[the study of adsorption in HSE06 (starting from r2SCAN+rVV10's structures)] (0001) ordered W0.875Mo0.125Se2 surface (P-6m2) (remark: on one of two sides that nearly tie): E_ads of CO (HSE06) = 0.01 eV
[the study of adsorption in HSE06 (starting from r2SCAN+rVV10's structures)] (10-10) TlVCl3 surface (P6_3/mmc): E_ads of CO (HSE06) = -0.08 eV
[the study of adsorption in HSE06 (starting from r2SCAN's structures)] (001) LiCuO surface (I4/mmm): E_ads of CO (HSE06) = -0.14 eV
[the study of adsorption in HSE06 (starting from r2SCAN's structures)] (012) Ti3WMo2B4 surface (Pm): E_ads of CO (HSE06) = -2.464 eV
[the study of adsorption in HSE06 (starting from r2SCAN+rVV10's structures)] Ag6SbF12 (R-3), (0001) surface: E_ads of CO (HSE06) = -0.52 eV
[the study of adsorption in HSE06 (starting from r2SCAN's structures)] (001) MgSnAsP surface (I2_12_12_1): E_ads of CO (HSE06) = -0.31 eV
[the study of adsorption in HSE06 (starting from r2SCAN's structures)] (10-11) Sr2Rh3Sn surface (R-3m): E_ads of CO (HSE06) = -2.77 eV
[the study of adsorption in HSE06 (starting from r2SCAN's structures)] (11-22) Zr5Si3N surface (P6_3/mcm): E_ads of CO (HSE06) = -2.704 eV